HSE06-D3(BJ)//r²SCAN+rVV10 with a ωB97M-V cluster correction run on amorphous SiO2 with a surface OH density of 4.1 nm⁻², etch step (*O)2SiCl2 + HCl(g) + H2O(g) → (*O)SiCl3 + *OH + H2O(g) (HCl breaking the Si-O back bond, with H2O as the proton's relay; once the site has reacted with 1 HCl), at the Si that starts bonded to O at 1.60, O at 1.61, Cl at 2.02 and Cl at 2.04 Å, whose 1.61 Å bond breaks, 1.45 nm² cell (remark: not checked against measurements; a proton is already shared or passed in the adsorbed state; one patch of a glass that a learned potential made; one site of one small amorphous model; the surface is metastable, as it has a lower form) finished: ΔE_ads of the co-adsorbed reactant pair (negative if favorable) = -1.08 eV